First-principles data

Within rVV10, rhombohedral AsBiSe3 (R3m, rhombohedral) is found to have a stiffness matrix element C33 of 48.26 GPa, a stiffness matrix element C44 of 25.37 GPa and a Voigt-Reuss-Hill Poisson ratio ν_VRH of 0.262. Within rVV10, rhombohedral GeRhTe3 (R-3, rhombohedral) (remark: doubtful: it relaxed to a cell whose proportions differ from the given one's by over 8%) is found to have a stiffness matrix element C33 of 30.49 GPa, a stiffness matrix element C44 of 10.11 GPa and a Voigt-Reuss-Hill Poisson ratio ν_VRH of 0.309. Within PBEsol, tetragonal BaInPdSn2 (I4mm, tetragonal) is found to have a stiffness matrix element C33 of 95.22 GPa, a stiffness matrix element C44 of 26.12 GPa, a Voigt-Reuss-Hill Poisson ratio ν_VRH of 0.312, a polycrystalline longitudinal sound velocity of 3.598 km/s, a polycrystalline shear wave velocity of 1.881 km/s and a Debye temperature ΘD from the average sound velocity of 210.3 K. Within PBEsol, trigonal Au2CuNi3Sn6 (P-31m, trigonal) is found to have a stiffness matrix element C33 of 176.6 GPa, a stiffness matrix element C44 of 62.74 GPa, a Voigt-Reuss-Hill Poisson ratio ν_VRH of 0.331, a polycrystalline longitudinal sound velocity of 4.126 km/s, a polycrystalline shear wave velocity of 2.074 km/s and a Debye temperature ΘD from the average sound velocity of 260.9 K.